cubic Rh (rhodium) (space group Fm-3m), decohesion at a (111) layer of interstitial nitrogen atoms, Γ_N = 4.0 nm⁻² (1 per 4 primitive 2D cells), cell charge q = 0, cleaved between atomic planes spaced by 2.19 Å / r²SCAN+rVV10 on r²SCAN geometries (remark: not checked against measurements) / change in rigid work of separation per N atom relative to the pure crystal: -1.81 eV / peak cohesive stress in unrelaxed cleavage, approximated by the stress at r2SCAN's peak-stress opening: 31.1 GPa / relative change in maximum cleavage stress with respect to the pristine crystal, estimated at the separation where the r²SCAN traction peaks: -16.0 %
cubic Al (aluminum) (space group Fm-3m), decohesion at a (111) layer of interstitial nitrogen atoms, Γ_N = 3.63 nm⁻² (1 per 4 primitive 2D cells), cell charge q = 0, cleaved between atomic planes spaced by 2.30 Å / DFT (r2SCAN) (remark: not checked against measurements) / change in rigid work of separation per N atom relative to the pure crystal: -0.32 eV / ideal cleavage strength (rigid separation): 14.4 GPa / relative change in cohesive strength (peak traction) vs. the pure crystal: 5.5 %